SiTe2 (space group I-42d); DFT-r2SCAN; crystal density 4.53 g/cm³; cohesive energy E$_c$ 3.17 eV/atom; vs expt.: SiTe2 (CdI2 type, P-3m1): density 4.39 g/cm³ (pycnometry)
Zn$_4$CO (space group Pm); DFT-r2SCAN; crystal density 6.16 g/cm³; energy relative to competing phases 108 meV/atom; cohesive energy E$_c$ 3.16 eV/atom; total DOS at the Fermi energy 0.16 per eV per atom
Li2MgCdHfO5 (space group C2); DFT-r2SCAN; crystal density 6.35 g/cm³; energy relative to competing phases 80 meV/atom; cohesive energy E$_c$ 5.22 eV/atom
AlGe$_3$N$_5$ (space group C2/m); DFT-r2SCAN; crystal density 4.51 g/cm³; energy relative to competing phases 69 meV/atom; cohesive energy E$_c$ 4.77 eV/atom